First-principles data

r2SCAN + harmonic transition-state theory run on V_O near the interfaces of a Hf0.5Zr0.5O2/SiO2 bilayer on Si(001), 4.6 Å into the amorphous Hf0.5Zr0.5O2 from interface 2, the first interface of SiO2 with Hf0.5Zr0.5O2, total charge +1, reaction: H in the O vacancy → the vacancy + H on a nearby anion (remark: one path at one site in one model; an end point may not be fully relaxed; the reactants have a lower arrangement; only H's modes are counted; no tunnelling; not checked against measurements) finished: kf,H/kf,D at 125 °C = 1.7, kf,H/kf,D at 400 °C = 1.5
r2SCAN+rVV10 run on phosphosilicate glass (P/Si molar ratio 0.125, simulated as Si32P4O74), one CO molecule, passing through a ring of 9 Si, 1 P and 10 O at one periodic cell's bottleneck, centred 2.22 Å from the nearest atom of the undisturbed structure, closest contact 2.46 Å between C of the gas and O of the glass (remark: the glass is a bond-switching model) finished: hop length = 5.5 angstrom, Δr_max of the glass atoms (initial to final state of the jump) = 0.3 angstrom, single-hop migration barrier from the shallower site (coarser settings) = 0.13 eV, energy barrier for that single jump from its lower-energy side at coarser settings = 1.24 eV